monoclinic PbSiGe16C2 [Pm]; GFN1-xTB (tight binding); density of states within about 0.4 eV of the Fermi level 0.284 states/eV per atom; energy of mixing from SiGe8C and PbGe8C in the R3m structure -18.61 meV/atom